DFT results

| compound | space group | functional | result |
|---|---|---|---|
| monoclinic BaBOF₃ | P2₁/c | r²SCAN | one-dimensional r.m.s. amplitude of vibration of barium atoms at 298 K 0.096 Å; one-dimensional r.m.s. amplitude of vibration of boron atoms at 298 K 0.089 Å; one-dimensional r.m.s. amplitude of vibration of oxygen atoms at 298 K 0.098 Å; one-dimensional r.m.s. amplitude of vibration of fluorine atoms at 298 K 0.119 Å |
| orthorhombic BaRhF₅ (barium rhodium fluoride) | P2₁2₁2₁ | r²SCAN | one-dimensional r.m.s. amplitude of vibration of barium atoms at 298 K 0.100 Å; one-dimensional r.m.s. amplitude of vibration of rhodium atoms at 298 K 0.082 Å; one-dimensional r.m.s. amplitude of vibration of fluorine atoms at 298 K 0.117 Å |
| cubic Tl₃VSe₄ (thallium vanadium selenide) | I4̄3m | r²SCAN+rVV10 | one-dimensional r.m.s. amplitude of vibration of thallium atoms at 298 K 0.235 Å; one-dimensional r.m.s. amplitude of vibration of vanadium atoms at 298 K 0.120 Å; one-dimensional r.m.s. amplitude of vibration of selenium atoms at 298 K 0.163 Å |
| LiAgGa2Te4 | I-4 | r²SCAN+rVV10 | one-dimensional r.m.s. amplitude of vibration of lithium atoms at 298 K 0.169 Å; one-dimensional r.m.s. amplitude of vibration of silver atoms at 298 K 0.167 Å; one-dimensional r.m.s. amplitude of vibration of gallium atoms at 298 K 0.124 Å; one-dimensional r.m.s. amplitude of vibration of tellurium atoms at 298 K 0.126 Å |